Task: estimate the PBEsol ΔSCF on r2SCAN+rVV10 geometries result for an N atom (bonded to H and 2 Si, and to Ta of the surface) of intact adsorbed SiMe3(NHSiMe3) on bare Ta(110) surface (at a coverage of 0.81/nm²) (remark: its lab check passed, but had no case like this).
Answer: N 1s BE (vs. E_F, one-point calibration to experiment) 398.92 eV

Q: What does collision-limit rate theory on r2SCAN-D4//ωB97X-D3(BJ) give for the gas-phase ligand-exchange reaction NbHF₄ + AlH₃ → NbH₂F₃ + AlH₂F (remark: not checked against measurements; no saddle was found, and the real rate may be far lower; the pair may be trapped as a complex)?
A: The upper-bound log₁₀[k_∞(100 °C)/(cm³ molec⁻¹ s⁻¹)] is -9.4, the upper-bound log₁₀[k_∞(200 °C)/(cm³ molec⁻¹ s⁻¹)] is -9.3, the upper-bound log₁₀[k_∞(300 °C)/(cm³ molec⁻¹ s⁻¹)] is -9.3 and the upper-bound log₁₀[k_∞(400 °C)/(cm³ molec⁻¹ s⁻¹)] is -9.3.